Calculated properties

compound; space group; system; functional; remark; integrated p spin density inside the atomic PAW sphere [electrons]
alpha-Al2O3; R-3c; Ga on Al's site next to Y on Al's site, charge -1, spin 1/2, about C1 symmetry, nucleus: O with 2 Al at 1.74 to 1.83 Å, 1 Ga at 2.04 Å and 1 Y at 2.20 Å, 2.04 Å from the atom with the most spin; HSE06; this charge is never the stable one; 0.091
HfZrO4; #7; H_i–Al_Hf complex, polar orthorhombic phase, Hf and Zr in alternate (001) planes, charge +1, spin 1/2, about C1 symmetry, nucleus: O with 2 Hf at 2.06 to 2.13 Å and 1 Zr at 2.19 Å, 2.59 Å from the atom with the most spin; HSE06; a lower, rearranged state exists; 0.071
hexagonal La2O3; P-3m1; N on O's site next to Si on La's site, charge +3, spin 1/2, on the O site with 4 La at a mean 2.39 Å, about C1 symmetry, nucleus: N with 1 O at 1.36 Å, 1 Si at 1.82 Å and 2 La at 2.71 to 3.01 Å, part of the defect and with the most spin; HSE06; -; 0.424
o-HfO2; #29; Sr_Hf–Sr_Hf complex, charge -1, spin 1/2, about C1 symmetry, nucleus: O with 1 O at 2.06 Å, 2 Hf at 2.09 to 2.10 Å and 1 Sr at 2.33 Å, with the most spin; HSE06; the electron may be partly the host's own; 0.519
anatase (TiO2); -; point defect Mn_Ti, charge +1, spin 2, about Cs symmetry, nucleus: O with 1 Mn at 1.94 Å and 2 Ti at 2.10 to 2.32 Å, 1.94 Å from the atom with the most spin; HSE06; "a lower, rearranged state exists; a state with opposed spins is lower; the ground state is unsure"; 0.692
rutile GeO2; #136; V_O–As_Ge complex, charge 0, spin 1/2, about Cs symmetry, nucleus: O with 1 As at 1.90 Å and 2 Ge at 1.90 to 1.95 Å, 4.38 Å from the atom with the most spin; HSE06; this charge is never the stable one; 0.014
baddeleyite (ZrO2); -; Sc_Zr–N_O complex, charge -1, spin 1/2, on the O site with 4 Zr at a mean 2.21 Å, about C1 symmetry, nucleus: O with 3 Zr at 2.05 to 2.18 Å, 2.83 Å from the atom with the most spin; HSE06; this charge is never the stable one; 0.023
MgO; Fm-3m; Pb on Mg's site, charge +1, spin 1/2, about Oh symmetry, nucleus: O with 5 Mg at 2.02 to 2.16 Å and 1 Pb at 2.24 Å, 2.24 Å from the atom with the most spin, mean of 6 alike; HSE06; -; 0.091